First-principles data

Li2GaRhO4 in P2/m, on the lattice of Li2InRhO4
functional: r²SCAN
remark: doubtful: two programs disagree under PBEsol
lowest optical phonon at the zone centre (negative if imaginary): -39.70 cm⁻¹

SrPd2In5 in Immm
functional: MACE-MPA-0 (machine-learned potential)
lowest optical phonon at the zone centre (negative if imaginary): 45.84 cm⁻¹